Simulation summary

A surface Ti atom (bonded to 5 O, and to Cl of the adsorbate; 1.6 Å below the adsorbate-free surface's top heavy atom; one of 2 alike) beside intact adsorbed SiHCl3 on surface-hydroxylated anatase TiO2(001) (4.7 OH_t/nm²) (adsorbed at an areal density of 0.78/nm²) was studied in r²SCAN on r²SCAN+rVV10 geometries (remark: the real surface's full reconstruction is left out), where its ground-state Bader charge of Ti equals 2.29 e, its Bader charge of Ti with the core hole (hole charge included) equals 2.08 e and its initial-state ΔBE(Ti 2p3/2) range across like atoms (max − min) equals 0.30 eV.
Within r²SCAN on r²SCAN+rVV10 geometries, a Ti atom (bonded to 4 N) of intact adsorbed Ti(NMe2)4 on bare (110)-oriented tungsten surface (adsorbed at an areal density of 0.88/nm²) (remark: at best metastable, as a reacted form is lower) is found to have a ground-state Bader charge of Ti of 1.84 e, a Bader charge of Ti with the core hole (hole charge included) of 1.45 e and a number of electrons gained by the adsorbate on core-hole formation from Bader analysis, which overestimates the charge transfer of 1.14.